Simulation summary

crystal & symmetry & functional & unit-cell parameter a [Å] & unit cell dimension b [Å] & lattice parameter c [Å] & D_calc [g/cc] & mean nearest-neighbour distance [Å] \\
\hline
ordered Mg0.25Cd0.75Te & Pmm2, No. 25 & r²SCAN & 4.626 & 9.243 & 6.524 & 5.190 & 2.818 \\